{"compound": "rhombohedral VTiO3", "space_group": "R-3, #148", "method": "r²SCAN", "bulk modulus [GPa]": 205}